{"compound": "Ba₂Au₃GaGe₄", "space_group": "P-4m2, no. 115", "method": "r2SCAN", "ΔEf [eV per atom]": -0.5}
{"compound": "PtNb₈Se₂₀", "space_group": "C2/m, no. 12", "method": "r²SCAN+rVV10", "ΔEf [eV per atom]": -0.9}
{"compound": "FeTaSe₄", "space_group": "Pmn2₁, no. 31", "method": "r²SCAN+rVV10", "ΔEf [eV per atom]": -0.6}
{"compound": "C₄H₈CuN₂O₆", "space_group": "P2₁/c, no. 14", "method": "r²SCAN+rVV10", "ΔEf [eV per atom]": -0.7}
{"compound": "NiTcO₂", "space_group": "C2/m, no. 12", "method": "r²SCAN+U", "ΔEf [eV per atom]": -1.1}
{"compound": "RbAmO₂", "space_group": "R-3m, no. 166", "method": "r2SCAN", "ΔEf [eV per atom]": -2.5}
{"compound": "ZrCd", "space_group": "P4/nmm, no. 129", "method": "r2SCAN", "ΔEf [eV per atom]": -0.1}
{"compound": "MoNi₂Pd₅", "space_group": "Pbam, no. 55", "method": "r2SCAN", "ΔEf [eV per atom]": 0.0}
{"compound": "C₈H₈S₄", "space_group": "P2₁/c, no. 14", "method": "r²SCAN+rVV10", "ΔEf [eV per atom]": 0.0}
{"compound": "AgZn2Ga", "space_group": "Imm2", "method": "r2SCAN", "ΔEf [eV per atom]": 0.0}
{"compound": "Ba₃CuFe₂O₉", "space_group": "P-3m1, no. 164", "method": "r²SCAN+U", "ΔEf [eV per atom]": -1.9}
{"compound": "Rb₃Ca₂RhO₆", "space_group": "C2/m, no. 12", "method": "r2SCAN", "ΔEf [eV per atom]": -1.9}
{"compound": "CaThRh₄", "space_group": "F-43m, no. 216", "method": "r2SCAN", "ΔEf [eV per atom]": -0.7}
{"compound": "KCe(NH₂)₄", "space_group": "C2/c, no. 15", "method": "r2SCAN", "ΔEf [eV per atom]": -0.6}
{"compound": "IrCuGa4", "space_group": "I41/amd", "method": "r2SCAN", "ΔEf [eV per atom]": -0.3}
{"compound": "MnAuZn₂", "space_group": "I4/mmm, no. 139", "method": "r2SCAN", "ΔEf [eV per atom]": -0.2}
{"compound": "MgGa6Al5", "space_group": "C2/m", "method": "r2SCAN", "ΔEf [eV per atom]": 0.1}
{"compound": "Cs₂PbV₃F₁₂", "space_group": "C2/m, no. 12", "method": "r²SCAN+U", "ΔEf [eV per atom]": -3.1}
{"compound": "Y5AlS4", "space_group": "I4/m", "method": "r2SCAN", "ΔEf [eV per atom]": -1.9}
{"compound": "ScRhGe", "space_group": "P-62m, no. 189", "method": "r2SCAN", "ΔEf [eV per atom]": -1.1}
{"compound": "MgCo₄O₈", "space_group": "C2, no. 5", "method": "r²SCAN+U", "ΔEf [eV per atom]": -1.3}
{"compound": "Li₂CeLuF₈", "space_group": "I-4, no. 82", "method": "r²SCAN+U", "ΔEf [eV per atom]": -4.0}
{"compound": "Mn10Ge3Si3", "space_group": "P-62m", "method": "r2SCAN", "ΔEf [eV per atom]": -0.3}
{"compound": "Sc2TiZn", "space_group": "P4/mmm", "method": "r2SCAN", "ΔEf [eV per atom]": -0.2}